DFT results

Formula, Symmetry, Method, Remark, Relative energy E_rel (reference: P42/mnm structure) [meV per atom]
wurtzite beryllium oxide, #186, r2SCAN meta-GGA, doubtful: it includes the strain energy of another functional's geometry, -16.59
B1 zinc oxide, -, DFT-LDA, -, -52.28